formula  symmetry  theory  total magnetic moment per atom [μB per atom]
YBi2OsO7  Amm2  r2SCAN meta-GGA  0.0
LaRh2 intermetallic  No. 141  r2SCAN meta-GGA  0.0
PtSnS2 (platinum tin sulfide)  No. 139  r2SCAN+rVV10  0.0
CaAgCuCl4 (calcium silver copper chloride)  No. 8  r2SCAN meta-GGA  0.0
InHfSbS5  No. 156  r2SCAN+rVV10  0.0
Bi2GeSe5  No. 62  r2SCAN+rVV10  0.0
Ba2HfOS3  C2/m  r2SCAN meta-GGA  0.0
Ni3In2Bi5  P21/m  r2SCAN+rVV10  0.0